[LDA] AlInO3 (R3c), neutral oxygen vacancy defect (VO), 40-atom simulation cell, with respect to the elemental phases (remark: doubtful: it includes the strain energy of another functional's geometry): formation energy = 5.38 eV
[r²SCAN+rVV10] GeSb2SeTe3 (R3m), two-dimensional (2D) nanosheet, 2 layers thick (remark: doubtful): work function = 5.85 eV
[PET-OMat-S (machine-learned potential)] Zr3CN2 (P21/m): bulk modulus = 230 GPa
[PBE] HfSiC2(11-20) surface (P63mc), film thickness 6.6 Å: ionization potential = 3.68 eV
[r2SCAN] CsICl2(10-10) surface (R-3m), film thickness 7.2 Å: surface energy = 0.12 J/m²
[HSE06@PBE] 3R-MoSe2 (R3m), two-dimensional (2D) nanosheet, 4 layers thick (remark: doubtful): electron affinity = 3.62 eV
[PBEsol] Ta3Nb2VN6 (P3), neutral niobium vacancy defect (Va_Nb) (3-fold site), 36-atom simulation cell, with respect to the elemental phases (remark: doubtful: it includes the strain energy of another functional's geometry): formation energy = 5.21 eV
[PBE] Ag3Cl2Br (Immm), Cu substituting for Ag (site 1 of 2), 1 in 15: lattice constant a = 4.068 Å, lattice constant b = 5.646 Å, lattice constant c = 12.25 Å, mean distance from the doped site to its 6 nearest neighbours = 2.865 Å, change in volume per atom = 2.012 %